{"formula": "ordered ZnS0.5Se0.5", "sg": "P3m1", "case": "(11-20) facet, 7.8 Å thick", "xc": "PBE+D4", "ionization potential (IP) [eV]": 6.00}
{"formula": "InGa2P2As", "sg": "Imm2", "case": "(010) facet, 12.0 Å thick", "xc": "DFT (r2SCAN)", "ionization potential (IP) [eV]": 5.27}
{"formula": "AlSc2N3", "sg": "Cmcm", "case": "(001) facet, 4.3 Å thick", "xc": "LAK", "ionization potential (IP) [eV]": 3.61}
{"formula": "InGaAs2", "sg": "P3m1", "case": "(11-20) surface, 8.4 Å film", "xc": "RPBE", "ionization potential (IP) [eV]": 5.05}
{"formula": "chalcopyrite CuInS2", "sg": "I-42d", "case": "(110) surface, 5.8 Å film", "xc": "DFT-PBEsol", "ionization potential (IP) [eV]": 5.21, "measured": "CuInS2 (I-42d): ionisation energy 5.05 eV"}
{"formula": "GeTiO3", "case": "ultrathin sheet", "xc": "DFT-PBE", "ionization potential (IP) [eV]": 5.69}
{"formula": "delafossite CuYO2", "sg": "R-3m", "case": "(11-20) facet, 7.0 Å thick", "xc": "DFT-PBEsol", "ionization potential (IP) [eV]": 3.99}
{"formula": "rock-salt magnesium selenide", "case": "(001) facet, 10.9 Å thick", "xc": "DFT-PBE", "ionization potential (IP) [eV]": 5.51}
{"formula": "O'3-sodium nickel dioxide", "sg": "C2/m", "case": "(100) facet, 10.1 Å thick", "xc": "DFT (r2SCAN)", "ionization potential (IP) [eV]": 5.84}
{"formula": "wurtzite indium mononitride", "case": "(11-20) facet, 9.0 Å thick", "xc": "DFT (r2SCAN)", "ionization potential (IP) [eV]": 5.44}
{"formula": "BiSb3Te6", "sg": "Pm", "case": "sheet, 1 layer", "xc": "DFT (LDA)", "ionization potential (IP) [eV]": 5.25}
{"formula": "NbNO", "sg": "I4_1md", "case": "(110) facet, 4.2 Å thick", "xc": "DFT-PBEsol", "ionization potential (IP) [eV]": 5.58}
{"formula": "Ge2SbAuTe5", "sg": "P3m1", "case": "(11-20) facet, 4.2 Å thick", "xc": "DFT-PBEsol", "ionization potential (IP) [eV]": 4.34}
{"formula": "BiBaO2Br", "sg": "I4mm", "case": "(100) facet, 8.1 Å thick", "xc": "DFT-PBEsol", "ionization potential (IP) [eV]": 4.92}
{"formula": "Ge4SeS3", "case": "sheet", "xc": "DFT (LDA)", "ionization potential (IP) [eV]": 4.56}
{"formula": "ordered Mg0.5Cd0.5S", "sg": "P3m1", "case": "(11-20) facet, 8.1 Å thick", "xc": "DFT-PBEsol", "ionization potential (IP) [eV]": 6.36}